r2SCAN run on monoclinic hafnium dioxide, C substitutional on O neighboring a Ba substitutional on Hf, defect charge +2, O site with CN = 3, host d(O–Hf) = 2.04–2.14 Å finished: Bader charge on a single O atom at 2.0 Å from the defect centre = -1.31 e, Bader charge on a single Hf atom at 2.4 Å from the defect centre = 2.58 e, Bader charge on a single Hf atom at 2.6 Å from the defect centre = 2.56 e, Bader charge on a single O atom at 2.6 Å from the defect centre, the lower of 2 distinct values there = -1.38 e, Bader charge of one O atom 2.6 Å from the defect center (higher value of the 2 types at that distance) = -1.32 e, Bader charge on a single O atom at 2.7 Å from the defect centre, the lower of 2 distinct values there = -1.34 e